Formula & Symmetry & Functional & Result \\
\hline
NaCrBr$_4$ & C2/m & r²SCAN+U+rVV10 shifted to the HSE06 gap & long-wavelength refractive index 2.01; ε$_{inf}$ 4.04; n(589 nm) 2.12; long-wavelength birefringence 0.079; Δn(589 nm) 0.088; direct-transition absorption onset at α = 1 × 10⁴ cm⁻¹ 2.87 eV \\
thiourea phase I (CH$_4$N$_2$S) & - & r²SCAN+rVV10 shifted to the HSE06 gap & long-wavelength refractive index 1.80; ε$_{inf}$ 3.23; n(589 nm) 1.84; long-wavelength birefringence 0.204; Δn(589 nm) 0.227; Abbe number 26 \\
Sb$_2$TeS$_2$ & R3m & r²SCAN shifted to the HSE06 gap with spin–orbit coupling & long-wavelength refractive index 4.74; ε$_{inf}$ 22.5; n(589 nm) 5.47; long-wavelength birefringence 0.638; Δn(589 nm) 0.544; direct-transition absorption onset at α = 1 × 10⁴ cm⁻¹ 0.75 eV \\
RbTlNiBr$_4$ & P2$_1$/m & r²SCAN+U+rVV10 shifted to the HSE06 gap & long-wavelength refractive index 1.90; ε$_{inf}$ 3.62; n(589 nm) 1.97; long-wavelength birefringence 0.074; Δn(589 nm) 0.093; Abbe number 18 \\
USe2I2 & P-1 & r²SCAN+rVV10 shifted to the HSE06 gap & long-wavelength refractive index 2.34; ε$_{inf}$ 5.46; n(589 nm) 2.53; long-wavelength birefringence 0.182; Δn(589 nm) 0.253; direct-transition absorption onset at α = 1 × 10⁴ cm⁻¹ 2.25 eV \\
Tl$_2$H$_2$Se & C2/m & r²SCAN+rVV10 shifted to the HSE06 gap & long-wavelength refractive index 2.49; ε$_{inf}$ 6.19; n(589 nm) 2.94; long-wavelength birefringence 0.159; Δn(589 nm) 0.425; direct-transition absorption onset at α = 1 × 10⁴ cm⁻¹ 1.98 eV \\
La$_7$MnCl$_{12}$ & R-3 & r²SCAN+rVV10 shifted to the HSE06 gap & long-wavelength refractive index 2.99; ε$_{inf}$ 8.95; n(589 nm) 2.25; long-wavelength birefringence 1.305; Δn(589 nm) 0.361; direct-transition absorption onset at α = 1 × 10⁴ cm⁻¹ 0.53 eV \\
SrMg$_{14}$FeO$_{16}$ & Pmmm & r²SCAN+U shifted to the HSE06 gap & long-wavelength refractive index 1.77; ε$_{inf}$ 3.13; n(589 nm) 1.79; long-wavelength birefringence 0.021; Δn(589 nm) 0.023; Abbe number 46 \\
ZnNiTiO4 & Imma & r²SCAN+U shifted to the HSE06 gap & long-wavelength refractive index 2.16; ε$_{inf}$ 4.65; n(589 nm) 2.24; long-wavelength birefringence 0.141; Δn(589 nm) 0.169; Abbe number 19 \\
K3FeO2 & P41212 & r²SCAN shifted to the HSE06 gap & long-wavelength refractive index 1.90; ε$_{inf}$ 3.60; n(589 nm) 2.06; long-wavelength birefringence 0.029; Δn(589 nm) 0.057; direct-transition absorption onset at α = 1 × 10⁴ cm⁻¹ 2.66 eV \\
CsRb$_2$CuCl$_5$ & Ibam & r²SCAN+rVV10 shifted to the HSE06 gap & long-wavelength refractive index 1.66; ε$_{inf}$ 2.77; n(589 nm) 1.74; long-wavelength birefringence 0.047; Δn(589 nm) 0.076; direct-transition absorption onset at α = 1 × 10⁴ cm⁻¹ 2.38 eV \\
LaAg$_2$BiS$_4$ & P2/m & r²SCAN shifted to the HSE06 gap & long-wavelength refractive index 3.10; ε$_{inf}$ 9.59; n(589 nm) 3.63; long-wavelength birefringence 0.232; Δn(589 nm) 0.351; direct-transition absorption onset at α = 1 × 10⁴ cm⁻¹ 2.18 eV \\
NiCr2GeO6 & R3 & r²SCAN+U shifted to the HSE06 gap & long-wavelength refractive index 2.12; ε$_{inf}$ 4.47; n(589 nm) 2.17; long-wavelength birefringence 0.008; Δn(589 nm) 0.012; Abbe number 30 \\
Ca2PtO4 & Pbam & r²SCAN shifted to the HSE06 gap & long-wavelength refractive index 2.14; ε$_{inf}$ 4.60; n(589 nm) 2.21; long-wavelength birefringence 0.169; Δn(589 nm) 0.190; Abbe number 21 \\
Tl$_2$AgNbS$_4$ & Fddd & r²SCAN+rVV10 shifted to the HSE06 gap & long-wavelength refractive index 2.62; ε$_{inf}$ 6.88; n(589 nm) 2.86; long-wavelength birefringence 0.067; Δn(589 nm) 0.072; direct-transition absorption onset at α = 1 × 10⁴ cm⁻¹ 3.01 eV \\
C10H8O5 & P-1 & r²SCAN+rVV10 shifted to the HSE06 gap & long-wavelength refractive index 1.78; ε$_{inf}$ 3.17; n(589 nm) 1.84; long-wavelength birefringence 0.535; Δn(589 nm) 0.607; Abbe number 17 \\
BiHg$_4$Se$_2$Cl$_5$ & P2$_1$/c & r²SCAN+rVV10 shifted to the HSE06 gap & long-wavelength refractive index 2.35; ε$_{inf}$ 5.54; n(589 nm) 2.52; long-wavelength birefringence 0.196; Δn(589 nm) 0.273; Abbe number 10 \\
VTc$_2$O$_9$ & Cmc2$_1$ & r²SCAN+rVV10 shifted to the HSE06 gap & long-wavelength refractive index 2.33; ε$_{inf}$ 5.43; n(589 nm) 3.05; long-wavelength birefringence 0.298; Δn(589 nm) 1.688; direct-transition absorption onset at α = 1 × 10⁴ cm⁻¹ 2.16 eV \\
TbCuS2 & P21/c & r²SCAN shifted to the HSE06 gap & long-wavelength refractive index 2.79; ε$_{inf}$ 7.79; n(589 nm) 3.10; long-wavelength birefringence 0.092; Δn(589 nm) 0.172; direct-transition absorption onset at α = 1 × 10⁴ cm⁻¹ 2.24 eV \\
Rb$_2$LiLuF$_6$ & Fm-3m & r²SCAN shifted to the HSE06 gap & long-wavelength refractive index 1.47; ε$_{inf}$ 2.15; n(589 nm) 1.47; Abbe number 110; direct-transition absorption onset at α = 1 × 10⁴ cm⁻¹ 9.31 eV; calculated excess of the optical onset over the energy gap 0.10 eV \\
CoC$_4$O$_4$·6H$_2$O & P2$_1$/c & r²SCAN+U+rVV10 shifted to the HSE06 gap & long-wavelength refractive index 1.64; ε$_{inf}$ 2.70; n(589 nm) 1.67; long-wavelength birefringence 0.221; Δn(589 nm) 0.247; Abbe number 32 \\
Cs$_2$KCmF$_6$ & P-1 & r²SCAN shifted to the HSE06 gap & long-wavelength refractive index 1.49; ε$_{inf}$ 2.22; n(589 nm) 1.50; long-wavelength birefringence 0.002; Δn(589 nm) 0.002; Abbe number 82 \\
RbSbCl$_2$F$_2$ & P2/c & r²SCAN+rVV10 shifted to the HSE06 gap & long-wavelength refractive index 1.79; ε$_{inf}$ 3.20; n(589 nm) 1.83; long-wavelength birefringence 0.281; Δn(589 nm) 0.324; Abbe number 25 \\
Rb$_3$Ac$_3$PuS$_8$ & R-3m & r²SCAN+rVV10 shifted to the HSE06 gap & long-wavelength refractive index 2.06; ε$_{inf}$ 4.22; n(589 nm) 2.19; long-wavelength birefringence 0.159; Δn(589 nm) 0.255; direct-transition absorption onset at α = 1 × 10⁴ cm⁻¹ 2.19 eV \\